Calculated properties

At the vdW-DF-cx level, Sc₃Zn₂In (P4/mmm) shows an electronic density of states near the Fermi level (within about 0.4 eV) of 0.756 states/eV per atom.
According to BEEF-vdW, a neutral N interstitial in HfTa5C5 (C2/m) (33-atom cell) has an electronic density of states near the Fermi level (within about 0.4 eV) of 0.310 states/eV per atom.
According to HISS, AgGa2Se4 (P-42m) has an electronic density of states near the Fermi level (within about 0.4 eV) of 0.369 states/eV per atom.
At the r2SCAN+SOC level, MgTi₅N₆ (C2/m) shows an electronic density of states near the Fermi level (within about 0.4 eV) of 0.309 states/eV per atom.